| formula | space group | system | functional | remark | result | measured |
|---|---|---|---|---|---|---|
| cubic BaF2 | Fm-3m | - | DFT-PBE | - | theoretical minimum direct band gap 6.814 eV | smallest direct gap = 11.0 eV (fluorite, single crystal, Γ15-Γ1 interband transition, above exciton peak, reflection spectra) |
| orthorhombic GaIn2AsSb2 | Pmn21, no. 31 | under uniaxial strain of +2.4% in the [100] direction | PET-OMat-S (machine-learned potential) | - | average volume per atom 32.2 Å³ per atom | - |
| Ba2ZrTiO6 | Fm-3m | at 15 GPa | rigid-ion Morse (force field) | - | average volume per atom 12.7 Å³ per atom | - |
| K | Im-3m | - | DFT-r2SCAN | - | density 0.850 g/cm³; mean nearest-neighbour distance 4.630 angstrom; unit-cell parameter a 5.346 angstrom; ⟨d⟩ from the K site to its 8 NNs 4.630 angstrom | density = 0.86 g/cm³ (cubic, 293 K), a = 5.31 Å (bcc, 293 K) |
| orthorhombic VTi2ZrC4 | Pmmm, no. 47 | biaxially strained by -1.2% in the (001) plane | PET-MAD-S 1.6 (machine-learned potential) | - | strain energy per atom 5.191 meV atom⁻¹; half-trace of the in-plane stress tensor (compression negative) -6.635 GPa | - |
| monoclinic InSc2YN4 | P2/m, no. 10 | biaxially strained by +3.6% in the (001) plane | DFT-r2SCAN | - | maximum first-shell bond length around yttrium 2.425 angstrom; out-of-plane strain normal to (001) -1.677 % | - |
| cubic TiGe | F-43m, no. 216 | - | DFT-PBE | doubtful: the cell is unstable against strain in DFT | single-crystal elastic constant C11 64.30 GPa; single-crystal elastic constant C44 -6.02 GPa | - |
| hcp Pd | P63/mmc, no. 194 | - | DFT-PBE | - | average DOS within approximately ±0.2 eV of the Fermi level 2.403 states/eV per atom; ⟨vF⟩ 2.365 10⁵ m/s | - |